First-principles data

fluorinated β-Ga₂O₃(010), θ(F) = 11.6 nm⁻², ligand transfer F* + AlCl(CH3)2 → Cl* + AlF(CH3)2, which hands Cl to a top Ga atom (originally bonded to 3 F and 2 O; already with 2 Cl in place of as many F), cell area 1.37 nm² by RPBE//r2SCAN+rVV10 (remark: not checked against measurements; other bonds change too; the ligand ends on another atom; the surface is metastable, as it has a lower form) => reaction energy (from the most strongly bound state found to the separated products) 0.69 eV
(0001) surface of AlN, three quarters of its topmost aluminum atoms capped by OH and the remainder by H₂O, following adsorption of 6.0 HF per square nanometer, removal of one surface atom as AlF3(g), cell area 1.00 nm² by r2SCAN+rVV10 (remark: not checked against measurements; a rebuilt layer, which a real surface needn't reach; an upper bound; the polar slab has an unscreened field; the starting surface has a lower form) => removal energy (at the easiest site found, with any ligands taken from the surface) 4.61 eV
conversion of adsorbed 1,3-cyclohexadiene into cyclo[CH₂CHCHCHCHCH]* and H* on Mo(110) precovered with 1.8 CH₂CHCHCH₂/nm², 1.12 nm² cell, chd: 1,3-cyclohexadiene by rev-vdW-DF2 (remark: this method missed its lab check on clean surfaces' barriers; the layer has a lower arrangement that the search missed; any barrier to entering the layer is left out) => energy of the transition state relative to the gas-phase reactant -2.21 eV
CaF₂ bulk [Fm-3m], etch reaction CaF2(s) + TMEDA(g) → CaF2(TMEDA)(g) (TMEDA = tetramethylethylenediamine) by ωB97M-V//r2SCAN+rVV10 (remark: only r2SCAN+rVV10 has a lab check's verdict) => overall reaction energy per atom removed 2.84 eV
reactant adduct of the vapor-phase abstraction step Al(CH₃)₂Cl + GeH₃ → Al(CH₃)₂ + GeH₃Cl, calculated as a doublet by r2SCAN-D4//ωB97X-D3(BJ) (remark: not checked against measurements) => enthalpy at 298 K relative to the separated reactants -35.1 kJ/mol
rhombohedral LaAlO₃ [No. 167], N substituting for O (N_O), net spin moment: 1 μB for charge 0, 0 μB for charge -1 by DD-r2SCAN + one-dimensional multiphonon theory with HSE06 coupling (remark: from an extrapolated curve; other routes probably dominate; such values missed their lab check badly, and real capture can be far faster) => direct multiphonon capture cross-section at 300 K (hole capture at charge -1) 2.1e-20 cm²
free-standing 1T-PtS₂ monolayer with Si at the S site by hybrid DFT (HSE06) (remark: the same atoms are lower as another defect; a hybrid suits the metal reservoir poorly; not checked against measurements) => formation energy when neutral (from diamond-structure Si and α-S) 1.39 eV
hydroxylated α-Al₂O₃(0001) surface with 15.3 bridging OH groups per nm², band of the wag of CH2 bonded to two C (mixed with the bend of CH bonded to two C and Ru; C-C stretch of CH bonded to two C and Ru; one mode per cell) at the reacting site after the step O-H* + Ru(EtCp)2 → O-Ru(EtCp)* + EtCpH, simulation cell of 1.4 nm² by DFT-PBEsol (remark: not checked against measurements; the product may have lower forms; rough, from few k-points) => infrared intensity (per cell, summed over both in-plane directions) 7.9 km/mol